crystal; space group; method; result
Sr2HfTiO6; Fm-3m, No. 225; HSE06; "clamped-ion dielectric permittivity ε(∞) 4.38; n 2.09; birefringence 0.000; optical reflectivity at photon energies below E_g 0.125; electronic polarizability α_e 16.3 Å³ per formula unit"
RbBi2Br7; P-1; HSE06; "clamped-ion dielectric permittivity ε(∞) 4.22; n 2.05; birefringence 0.069; optical reflectivity at photon energies below E_g 0.119; electronic polarizability α_e 43.2 Å³ per formula unit"
FeAlF5; Immm, No. 71; r2SCAN+U and HSE06; "clamped-ion dielectric permittivity ε(∞) 2.06; phonon contribution to the static permittivity 4.13; n 1.44; birefringence 0.007; optical reflectivity at photon energies below E_g 0.032; electronic polarizability α_e 5.17 Å³ per formula unit"
Mg2Ni3O8; C2/m, No. 12; r2SCAN+U; "clamped-ion dielectric permittivity ε(∞) 7.48; phonon contribution to the static permittivity 4.15; n 2.73; birefringence 0.611; optical reflectivity at photon energies below E_g 0.216; electronic polarizability α_e 20.4 Å³ per formula unit"